Calculations on Cu2SnTe3 (space group Imm2) (+1% biaxial strain in the (010) plane) with TM yield an electronic density of states near the Fermi level (within about 0.2 eV) of 0.122 states/eV per atom.
With r2SCAN, we obtain for Rh4NiCu5 (space group P3m1, trigonal) ((0001) biaxial strain, ε = +0.5%) an electronic density of states near the Fermi level (within about 0.2 eV) of 0.843 states/eV per atom, a spin polarization near E_F of -17.12 %, a maximum site-projected spin moment of 0.830 Bohr magnetons, an energy relative to the unstrained structure of 0.849 meV/atom and a mean in-plane normal stress in the tension-positive convention of 1.992 GPa.
With vdW-DF-cx, we obtain for RePtS2Se2 (space group Pm, monoclinic) an electronic density of states near the Fermi level (within about 0.2 eV) of 0.570 states/eV per atom.
Calculations on Au2Ag2Ga (space group P4/mbm, tetragonal) with AM05 yield an electronic density of states near the Fermi level (within about 0.2 eV) of 0.325 states/eV per atom.
With LDA, we obtain for Fe7Mn3 (space group P3m1, trigonal) an electronic density of states near the Fermi level (within about 0.2 eV) of 1.235 states/eV per atom.
Calculations on CaFeCoC2 (space group I-4m2, tetragonal) with r2SCAN+rVV10 yield an electronic density of states near the Fermi level (within about 0.2 eV) of 0.391 states/eV per atom.
With LDA, we obtain for AuCu2Al (space group P4/mmm) (on the lattice of PdCu2Al) an electronic density of states near the Fermi level (within about 0.2 eV) of 0.290 states/eV per atom and an average band velocity magnitude at E_F of 10.43 10⁵ m/s.
With LDA, we obtain for BaIrGeO6 (space group P312, trigonal) an electronic density of states near the Fermi level (within about 0.2 eV) of 0.889 states/eV per atom and a maximum site-projected spin moment of 0.001 Bohr magnetons.
With PBEsol, we obtain for Ta2TiVC3 (space group Cm) an electronic density of states near the Fermi level (within about 0.2 eV) of 0.444 states/eV per atom.
With LDA, we obtain for Ti2SiGe3 (space group C2, monoclinic) an electronic density of states near the Fermi level (within about 0.2 eV) of 0.366 states/eV per atom.
Calculations on Sc2CoGaGe (space group C2/m) (-4.5% uniaxial strain along [100]) with vdW-DF-cx yield an electronic density of states near the Fermi level (within about 0.2 eV) of 0.651 states/eV per atom.
Calculations on USn (space group R-3m, rhombohedral) (+2.4% [0001] uniaxial strain) with HSE06 (remark: doubtful: it relaxed to a cell whose proportions differ from the given one's by over 8%) yield an electronic density of states near the Fermi level (within about 0.2 eV) of 0.580 states/eV per atom, a spin polarization near E_F of 6.31 %, a maximum site-projected spin moment of 2.038 Bohr magnetons, an energy relative to the unstrained structure of 6.864 meV/atom and a uniaxial stress (+ tensile, − compressive) of 3.462 GPa.